Calculated properties

When an O atom (bonded to 3 In; 2.58 Å from the defect) at an O vacancy holding one H (charge -1; as H on metal; the missing O was bonded to 1 In, 1 Ga and 1 Zn; nearest metals Ga at 1.4 Å, In at 1.7 Å, Zn at 2.2 Å, Zn at 3.3 Å and In at 3.5 Å) in amorphous InGaZnO4 is calculated with LAK on r2SCAN geometries (remark: such values missed their lab check; a learned potential made the glass; metals trap two of the electrons, and in HSE06 such forms are almost never as stable as charge +1), the quadrupole coupling C_Q of ¹⁷O is 4.89 MHz.